DFT results

| Formula | Symmetry | Theory | Average on-site force constant of Ca [N/m] | Average on-site force constant of Co [N/m] | Average on-site force constant of C [N/m] | Average on-site force constant of N [N/m] |
|---|---|---|---|---|---|---|
| Ca6CoC2N7 | P2_12_12 | r2SCAN | 119 | 222 | 859 | 337 |